noncrystalline SiO2 surface with 4.1 OH per 100 Å², etch step (*O)3SiF + CF2(g) → (*O)2SiF-CF2-*O (CF2 inserting into the Si-O back bond), at a site with one Si that starts bonded to F at 1.56, O at 1.61, O at 1.62 and O at 1.63 Å, whose 1.61 Å bond breaks, 1.45 nm² cell by RPBE//r2SCAN+rVV10 (remark: r2SCAN+rVV10 missed its lab check on barriers; one patch of a glass that a learned potential made; one site of one small amorphous model; the surface is metastable, as it has a lower form) -> activation barrier (from the adsorbed state) 0.70 eV, transition-state energy (relative to the separated reactants) 0.71 eV, reverse barrier 0.88 eV